Calculated properties

Formula & System & Functional & Remark & Weakening of adsorption relative to the clean surface (positive if weaker) [eV] \\
\hline
atomic O adsorbed on Ru(0001) precovered with 1.3 hfac per nm² & 1.59 nm² cell, hfac: hexafluoroacetylacetonate & optB88-vdW//rev-vdW-DF2 & the same calculation in rev-vdW-DF2 missed its lab check on clean surfaces; the clean surface's cell may differ in width & -0.07 \\